At the PBE+SOC level, ordered Sr1.5Ca2.5InBi [#42] (remark: doubtful: it includes the strain energy of another functional's geometry) shows an energy of mixing from Ca4InBi and Sr4InBi in the P4mm structure of -18.98 meV/atom.